First-principles data

At the r2SCAN molecular dynamics level, the recoil ejection of H from the surface of rearranged form of amorphous Si3N4 with F and NH (kick along the outward normal to the H atom, which has 1 H-N bond to the surface and is outermost, 1.16 nm² cell at 0 K, one trajectory after a recoil of 5.804 eV) (remark: a learned potential made the glass) shows a kinetic energy of the H along the normal (at 1.71 fs) of 3.92 eV, a kinetic energy of the H along the normal (at 4 fs) of 1.41 eV, a kinetic energy of the H along the normal (at 9.06 fs) of 0.27 eV, a kinetic energy of the H along the normal (at 15.49 fs) of 0.29 eV and a kinetic energy of the H along the normal (at 22.61 fs) of 0.28 eV.

According to r2SCAN molecular dynamics, the recoil ejection of H from the surface of α-cristobalite SiO2(101) with 2.4 OSiMe3 and 2.4 OH per nm² (T = 0 K, cell area A = 1.63 nm², E<sub>recoil</sub> = 5.152 eV, outward and ⊥ surface, outermost H bound to 1 surface C, single trajectory) has a kinetic energy of the H along the normal (at 1.83 fs) of 3.36 eV, a kinetic energy of the H along the normal (at 4.37 fs) of 1.35 eV, a kinetic energy of the H along the normal (at 8.33 fs) of 0.56 eV, a kinetic energy of the H along the normal (at 13.99 fs) of 0.30 eV and a kinetic energy of the H along the normal (at 20.91 fs) of 0.24 eV.